Simulation summary

anisotropic Eliashberg theory in r²SCAN predicts that TiV2Mo3B4 (#38) has an anisotropic Eliashberg Tc (r2SCAN, with any spin-orbit correction) of 0.0 K. anisotropic Eliashberg theory in r²SCAN predicts that fluorite-type CoSi2 (Fm-3m) (spin-orbit: if heavy) has an anisotropic Eliashberg Tc (r2SCAN, with any spin-orbit correction) of 0.5 K.